First-principles data

formula, symmetry, theory, remark, energy of mixing from Ru and Rh in the Fm-3m structure [meV/atom]
RuRh, "P4/mmm, #123", DFT-PBEsol, doubtful, -6.499